Simulation summary

compound  case  functional  remark  ⟨ε_∞⟩
P42/nmc-phase ZrO2 whose cation sites are 6.25% Y and whose anion sites are 3.12% H  stress-free, one quasi-random Zr30Y2O62H2 cell  HSE06  not checked against measurements  4.71
(Sc, W) co-doped monoclinic ZrO2 (P21/c) with 6.25% Sc and 3.12% W on the cation sites  stress-free, one quasi-random Zr29Sc2WO64 cell  HSE06  not checked against measurements  4.54
tetragonal (P42/nmc) Hf0.5Zr0.5O2 with Sc on 9.38% of the cation sites and P on 9.38% of the cation sites  stress-free, one quasi-random Hf13Zr13Sc3P3O64 cell  LDA  not checked against measurements; the tetragonal cell is distorted, and is tetragonal only on average; the cell is held, and may deform if free  5.08
polar orthorhombic (Pca21) Hf0.5Zr0.5O2 with Gd on 6.25% of the cation sites, Ge on 3.12% of the cation sites and compensating vacancies on 1.56% of the O sites  stress-free, one quasi-random Zr15Hf14Gd2GeO63 cell  r²SCAN  not checked against measurements  4.79
monoclinic (P21/c) ZrO2 with N on 1.56% of the anion sites and Cl on 1.56% of the anion sites  stress-free, Zr32O62NCl cell  LDA  not checked against measurements  5.41
P21/c monoclinic ZrO2 with cation-site Al (6.25%) and anion-site H (3.12%)  stress-free, one quasi-random Zr30Al2O62H2 cell  LDA  not checked against measurements  5.22
P42/nmc tetragonal HfO2 containing 6.25% silicon and 6.25% titanium on the metal sites  stress-free, one quasi-random Hf28Si2Ti2O64 cell  HSE06  not checked against measurements; the tetragonal cell is distorted, and is tetragonal only on average; the cell is held, and may deform if free  4.42
P42/nmc-phase ZrO2 whose cation sites are 6.25% Al and whose anion sites are 3.12% Cl  stress-free, one quasi-random Zr30Al2O62Cl2 cell  HSE06  not checked against measurements; the tetragonal cell is distorted, and is tetragonal only on average  4.61
polar orthorhombic Pca21 phase of HfO2 with sulfur on 6.25% of the anion sites  stress-free, Hf32O60S4 cell  HSE06  not checked against measurements  4.79
P42/nmc tetragonal ZrO2 containing 6.25% zinc and 6.25% molybdenum on the metal sites  stress-free, one quasi-random Zr28Zn2Mo2O64 cell  PBEsol  not checked against measurements; the tetragonal cell is distorted, and is tetragonal only on average; the cell is held, and may deform if free  5.65
carbon-doped t-ZrO2 (P42/nmc), anion-site dopant fraction 3.12%, compensating oxygen-vacancy fraction 3.12% of O sites  stress-free, Zr32C2O60 cell  HSE06  not checked against measurements  4.98
P42/nmc-phase HfO2 whose cation sites are 12.5% V and whose anion sites are 6.25% N  stress-free, one quasi-random Hf28V4O60N4 cell  LDA  not checked against measurements; the tetragonal cell is distorted, and is tetragonal only on average  5.72
monoclinic (P21/c) HfO2 with La on 12.5% of the cation sites and Mo on 6.25% of the cation sites  stress-free, one quasi-random Hf26La4Mo2O64 cell  r2SCAN+rVV10  not checked against measurements; the monoclinic phase is strongly distorted  4.73
HfO2 (polar orthorhombic, No. 29) doped with Ca and W on 6.25% and 6.25% of the cation sites respectively  stress-free, one quasi-random Hf28Ca2W2O64 cell  PBEsol  not checked against measurements  5.25
tetragonal (P42/nmc) ZrO2 with Nd on 6.25% of the cation sites and compensating vacancies on 1.56% of the O sites  clamped to the polar phase's (111) plane at -2% biaxial strain, in its own lowest orientation, one quasi-random Zr30Nd2O63 cell  r2SCAN+rVV10  not checked against measurements; the tetragonal cell is distorted, and is tetragonal only on average  5.04
polar orthorhombic (Pca21) Hf0.75Zr0.25O2 with Al on 6.25% of the cation sites and compensating vacancies on 1.56% of the O sites  stress-free, one quasi-random Hf23Zr7Al2O63 cell  LDA  not checked against measurements  5.13
P42/nmc tetragonal Hf0.5Zr0.5O2 containing 6.25% magnesium and 12.5% niobium on the metal sites  stress-free, one quasi-random Hf13Zr13Nb4Mg2O64 cell  HSE06  not checked against measurements; the tetragonal cell is distorted, and is tetragonal only on average  4.60
Hf0.75Zr0.25O2:Si (6.25 cat%) in the monoclinic P21/c phase  stress-free, one quasi-random Hf23Zr7Si2O64 cell  PBEsol  not checked against measurements  4.93
monoclinic (P21/c) ZrO2 with Ba on 3.12% of the cation sites and Mo on 3.12% of the cation sites  stress-free, one quasi-random Zr30BaMoO64 cell  HSE06  not checked against measurements  4.57
HfO2 (polar orthorhombic, No. 29) doped with Ba and W on 6.25% and 6.25% of the cation sites respectively  stress-free, one quasi-random Hf28Ba2W2O64 cell  r²SCAN  not checked against measurements  4.78
Pr-doped tetragonal (P42/nmc) ZrO2 with Pr on 12.5% of cation sites and compensating vacancies on 3.12% of O sites  stress-free, one quasi-random Zr28Pr4O62 cell  r²SCAN  not checked against measurements  4.97
Hf0.5Zr0.5O2 (polar orthorhombic, No. 29) doped with Si and Ce on 6.25% and 6.25% of the cation sites respectively  stress-free, one quasi-random Hf14Zr14Si2Ce2O64 cell  r2SCAN+rVV10  not checked against measurements  4.92
P42/nmc tetragonal HfO2 containing 3.12% barium and 3.12% molybdenum on the metal sites  stress-free, one quasi-random Hf30BaMoO64 cell  r2SCAN+rVV10  not checked against measurements; the tetragonal cell is distorted, and is tetragonal only on average  4.78
P42/nmc tetragonal Hf0.5Zr0.5O2 containing 9.38% gallium and 9.38% phosphorus on the metal sites  stress-free, one quasi-random Hf13Zr13Ga3P3O64 cell  LDA  not checked against measurements; the tetragonal cell is distorted, and is tetragonal only on average  5.05
monoclinic (P21/c) HfO2 with La on 12.5% of the cation sites and compensating vacancies on 3.12% of the O sites, with the dopants filling adjacent cation planes in turn, normal to the polar phase's a axis  stress-free, Hf28La4O62 cell  PBEsol  not checked against measurements  4.91
Hf0.25Zr0.75O2:Ti (6.25 cat%) in the monoclinic P21/c phase  stress-free, one quasi-random Zr23Hf7Ti2O64 cell  LDA  not checked against measurements  5.36
HfO2 (polar orthorhombic, No. 29) doped with Ca and Ta on 3.12% and 6.25% of the cation sites respectively  stress-free, one quasi-random Hf29Ta2CaO64 cell  PBEsol  not checked against measurements  5.18
P42/nmc-phase Hf0.5Zr0.5O2 whose cation sites are 3.12% Sc and whose anion sites are 1.56% H  stress-free, one quasi-random Zr16Hf15ScO63H cell  PBEsol  not checked against measurements  5.40
O-deficient, Mg-doped monoclinic Hf0.25Zr0.75O2 (P21/c), 3.12% of cation sites holding Mg and 1.56% of O sites empty for charge neutrality  stress-free, one quasi-random Zr24Hf7MgO63 cell  LDA  not checked against measurements  5.14
P21/c monoclinic HfO2 with cation-site La (12.5%) and anion-site F (6.25%)  stress-free, one quasi-random Hf28La4O60F4 cell  r2SCAN+rVV10  not checked against measurements  4.41
Sc-doped polar orthorhombic ZrO2 (Pca2₁) with Sc on 12.5% of cation sites and charge-compensating vacancies on 3.12% of O sites  (001) film at -2% biaxial strain, one quasi-random Zr28Sc4O62 cell  r2SCAN+rVV10  not checked against measurements; the polar phase is strongly distorted  4.96
P42/nmc tetragonal Hf0.5Zr0.5O2 containing 6.25% lanthanum and 3.12% tungsten on the metal sites  stress-free, one quasi-random Zr15Hf14La2WO64 cell  HSE06  not checked against measurements; the tetragonal cell is distorted, and is tetragonal only on average  4.58